Simulation summary

| compound | space group | system | theory | remark | result |
|---|---|---|---|---|---|
| reaction [TeO(C2H3O2)(OH)4]⁻(aq) ⇌ [TeO2(C2H3O2)(OH)3]²⁻(aq) + H⁺(aq) | - | ligand, in any protonation state: acetate | ωB97M-V/SMD//B3LYP-D4 with 12 explicit outer waters | this method missed its lab check; the method's mean absolute error on like measurements is 1.6 log units | pKa value at 25 °C 9.4; standard reaction free energy ΔG° at 25 °C 53.7 kJ mol⁻¹ |
| the gas-phase ligand exchange CoCl2 + SiH(CH3)3 → CoHCl + SiCl(CH3)3 | - | - | transition-state theory with Eckart tunneling on ωB97M-V//ωB97X-D3(BJ) | not checked against measurements | log₁₀ of the rate coefficient in cm³ molecule⁻¹ s⁻¹ at 100 °C in the high-pressure limit -20.5; log₁₀ of the rate coefficient in cm³ molecule⁻¹ s⁻¹ at 200 °C in the high-pressure limit -19.0; log₁₀ of the rate coefficient in cm³ molecule⁻¹ s⁻¹ at 300 °C in the high-pressure limit -18.1; log₁₀ of the rate coefficient in cm³ molecule⁻¹ s⁻¹ at 400 °C in the high-pressure limit -17.4 |
| SiH3N(CH3)2* on Co/Si-terminated CoSi(100) with Si* preadsorbed at 13.7 nm⁻² | - | in-plane cell area 1.17 nm² | rev-vdW-DF2 | - | q_Bader(ads) -0.04 e; work function shift upon adsorption -1.31 eV; maximum harmonic vibrational wavenumber of the adsorbate 3023 cm-1 |
| amorphous SiO2 bearing 4.1 fluorine atoms per square nanometer | - | C atom (bonded to 3 H and C; one of 6 alike) of intact adsorbed Mo(NtBu)2(NMe2)2, 0.69 nm⁻² coverage | HSE06 ΔSCF on r2SCAN+rVV10 geometries | not checked against measurements; one small patch, and a learned potential made the glass; the surface is metastable, as it has a lower form | core-level C 1s binding-energy shift (relative to C bonded to 3 H and C in gaseous Mo(NtBu)2(NMe2)2) 0.78 eV |
| α-CaF2 | - | nitrogen interstitial migration, path: the lowest for long-range travel, charge -1 | HSE06 | a rival form or path lies close; the supercell may bias an open shell's anisotropy; not checked against measurements | biaxial strain sensitivity of the activation energy for migration, (001) plane, tension positive, signed minimum over orientations -61 meV/%; dE_m/dε for in-plane biaxial strain, (001) plane (ε > 0 in tension, max. over orientations) -43 meV/%; smallest signed change in migration barrier per unit tensile strain over all orientations, uniaxial stress along [110] -29 meV/%; highest change in migration barrier per unit tensile strain over all orientations, uniaxial stress along [110] 6 meV/% |
| 2H-WS2 | P63/mmc | V_W, total magnetic moment 0 μB for q = 0 and 1 μB for q = -1 | HSE06 | such energies were too low in their lab check | vertical photoluminescence energy for electron capture at charge 0 1.19 eV; vertical photoionisation energy for electron release from charge state -1 1.36 eV; E_em for hole capture at q = -1 (vertical, if radiative) 0.16 eV; vertical photoionisation energy for hole release from charge state 0 0.32 eV |
| antipolar o-Hf0.5Zr0.5O2 (Pbca) containing 6.25% Al and 6.25% Gd on a cation basis plus compensating V_O on 3.12% of the O sublattice | - | zero stress, one Hf14Zr14Al2Gd2O62 special quasirandom structure (SQS) | LDA | not checked against measurements | shortest lattice parameter of the pseudocubic cell 4.999 Å; second-longest pseudocubic lattice parameter 5.023 Å; long-axis lattice parameter of the pseudocubic cell 5.151 Å |
| Nb on Hf's site near the interface of amorphous HfO2 on amorphous SiO2 | - | 0.2 Å into the amorphous HfO2 from interface 2, at a site bonded to 7 O | HSE06 | one site in one model | total spin magnetisation in charge state -1 0.00 Bohr magnetons; Nb–O bond length, the shortest bond of the Nb atom, in charge state -1 1.859 Å; IAO-based partial atomic charge on Nb at total charge -1 1.33 e |
| isolated Ni adatom at the B-type step (triangular microfacet) on Rh(111) | - | - | transition-state theory on RPBE with PBEsol's prefactor | the same calculation in r2SCAN+rVV10 missed its lab check on barriers; the prefactor is assumed, and may be tenfold off | exchange rate per path for step descent at 25 °C 19000 s⁻¹; exchange rate per path for step descent at 100 °C 810000 s⁻¹; exchange rate per path for step descent at 250 °C 5.9e+07 s⁻¹; exchange rate per path for step descent at 400 °C 6.3e+08 s⁻¹ |
| the reaction 1/2 [Cu(iPr-amd)]2(g) + 1/2 AlCl3(g) → Cu(s) + 1/2 AlCl(g) + CH3CH(CH3)NC(CH3)NC(CH3)CH3(g) + HCl(g) | - | iPr-amd: N,N'-diisopropylacetamidinate | optB88-vdW//rev-vdW-DF2 | this method missed its lab check, putting depositions too far uphill | reaction energy (electronic) 2.30 eV; free energy change of the reaction at 200 °C, 1 bar of each gas 0.88 eV; free energy change of the reaction at 300 °C, 1 bar of each gas 0.62 eV; free energy change of the reaction at 400 °C, 1 bar of each gas 0.36 eV |
| GaP (F-43m) with Si replacing 1.56% of the P atoms (3.9×10²⁰ cm⁻³) | - | non-SOC calculation, ordered array of neutral impurities, host at its undoped r2SCAN lattice constants | LAK on r2SCAN geometries | not checked against measurements | undoped-host L-valley offset E_L − E_c 0.229 eV; change in L-valley energy upon doping, measured from the conduction band edge 0.003 eV; conduction band energy at the Γ point with respect to the CBM in the pristine host 0.660 eV; Gamma-valley energy shift with respect to the CB edge due to doping 0.002 eV |
| diamond cubic Si | Fd-3m | nearest-neighbor Sn_Si–Te_Si pair, total magnetic moment 0 μB for q = +2 and 1 μB for q = +1 | DD-r2SCAN | such values missed their lab check | vertical photoluminescence energy for electron capture at charge +2 0.41 eV; vertical photoionisation energy for electron release from charge state +1 0.48 eV; E_em for hole capture at q = +1 (vertical, if radiative) 0.66 eV; vertical photoionisation energy for hole release from charge state +2 0.74 eV |